Simulation summary

Q: What does GFN1-xTB (tight binding) give for cubic SiGe3C4 (Pm-3m) (remark: doubtful: the cell and its end members may not have kept one structure)?
A: The mixing energy relative to GeC and SiC in the Fm-3m structure is -32.86 meV/atom.